According to r2SCAN, Pt3B2 (space group R-3c) has a shear modulus of elasticity of 83 GPa and a modulus of elasticity of 225 GPa.

At the r2SCAN level, the (210) surface of W₃₁Cd (space group #225) shows a surface energy σ of 3.8 J/m^2.

At the r2SCAN level, In₇CrV₈O₃₂ (space group #12) shows a heat of formation of -2.3 eV per atom.

At the r2SCAN+U level, the (001) surface of PbMg₂₄Zn₄Ni₃O₃₂ (space group #139) shows a surface energy σ of 0.7 J/m^2.

At the r2SCAN level, the (150) surface of TaWB (space group #63) shows a surface energy σ of 3.6 J/m^2.

At the r2SCAN level, Ca2NiN2 (space group I4/mmm) shows a bulk elastic modulus of 93 GPa.

According to r2SCAN, Hf₂₄Ge₇O₆₀(CO₄) (space group #111) has an average volume per atom of 11 Å³ per atom.

At the r2SCAN level, the point defect Bᵢ in Sc₅Ni₄Si₆ (space group #71) shows an Eb of one added B atom of -1.29 eV, a relaxation volume of one B interstitial of 3.0 Å3 and a ΔM_tot of the cell on adding one B atom of 0.00 Bohr magnetons.

According to G0W0 with spin-orbit coupling, ordered AgGa₀.₁₂₅Al₀.₈₇₅S₂ (space group #82) has a calculated Eg of 3.3 eV.

According to r2SCAN+rVV10, Cs₆SBr₄ (space group #167) has a bulk elastic modulus of 11 GPa.

According to r2SCAN0, Ba15CaHf16O48 (space group Cm) has a heat of formation of -3.7 eV per atom.

According to r2SCAN+rVV10, monoclinic Cu2GeS3 (space group Cc) has a calculated density of 4.54 g/cm^3, an energy relative to competing phases of 8 meV per atom and a cohesive energy of the solid of 4.00 eV per atom. As measured, it has a density of 4.36 g/cm³.

At the r2SCAN, with faces that a learned potential relaxed and DFT didn't level, Hf2Ni3Si (space group P63/mmc) shows a 5 nm particle formation energy from slabs optimized with a machine learning potential rather than DFT of -0.403 eV per atom.

At the HSE06 level, FeAs2 (space group Pnnm) shows a calculated Eg of 1.3 eV. As measured, it has a band gap of 0.2 eV (marcasite).

According to HSE06, Na3CaMnN3 (space group C2/m) has a calculated Eg of 0.0 eV.

At the r2SCAN+rVV10 level, α′-Ga₂S₃ (space group #9) shows a calculated density of 3.65 g/cm^3 and a cohesive energy of the solid of 3.87 eV per atom. In experiments on it, the density is 3.74 g/cm³ (α, monoclinic) and the cohesive energy is 3.92 eV per atom (heats of formation).

At the r2SCAN level, Ca₆ZrO₈ (space group #225) shows an average volume per atom of 14 Å³ per atom.

According to HSE06, Cd4ZnTe5 (space group I-4) has a calculated Eg of 1.7 eV. Experiment gives Cd0.8Zn0.2Te (alloy, F-43m) an optical gap of 1.57 eV (300 K, transmission cut-on energy, optical transmission).

According to r2SCAN, YNi₄In₆ (space group #187) has a magnetic moment of 0.0 μB per atom.

At the r2SCAN level, Sr₂ScCrAsO₃ (space group #129) shows a magnetic moment of 0.0 μB per atom.

At the r2SCAN level, the (100) surface of MnFe₃ (space group #123) shows a surface energy σ of 2.2 J/m^2.

At the r2SCAN level, the (303̄1) surface of KPd₃Hg₂ (space group #191) shows a surface energy σ of 0.8 J/m^2.

At the r2SCAN+rVV10 level, the (102̄) surface of Pd₇Se₂ (space group #14) shows a surface energy σ of 1.2 J/m^2.

According to a hydrogen-like model (on r2SCAN+rVV10's band mass), the point defect Bi_{Cd} in ordered CdGeAs₁.₅P₀.₅ (space group #5) (remark: a hydrogen-like estimate) has a donor level below the CBM (HSE06) of 0.00 eV.

At the r2SCAN+rVV10 level, YGa (space group #63) shows a magnetic moment of 0.1 μB per atom.

At the r2SCAN level, the (210) surface of Hf₂Be₂Ga (space group #127) shows a surface energy σ of 2.3 J/m^2.

According to r2SCAN, Sc₄Te₂Se₃ (space group #12) has a calculated density of 5.13 g/cm^3, an energy relative to competing phases of 35 meV per atom, a cohesive energy of the solid of 4.85 eV per atom and a total density of states (TDOS) at EF of 0.46 per eV per atom.

At the r2SCANh level, ordered AgIn₀.₁₂₅Ga₀.₈₇₅O₂ (space group #12) shows a calculated Eg of 1.8 eV.

According to r2SCAN+rVV10, ordered Ba₀.₂₅Ca₀.₇₅TiO₃ (space group #107) has a heat of formation of -3.5 eV per atom.

According to HSE06, Ba₄VN₄ (space group #2) has a calculated minimum direct band gap of 0.47 eV.

At the r2SCAN+rVV10 level, the (210) surface of ZrNbN₂ (space group #123) shows a surface energy σ of 2.1 J/m^2.

According to r2SCAN, ordered AgCd₀.₅Zn₁.₅GaS₄ (space group #1) has a calculated density of 4.50 g/cm^3, an energy relative to competing phases of 8 meV per atom and a cohesive energy of the solid of 3.30 eV per atom.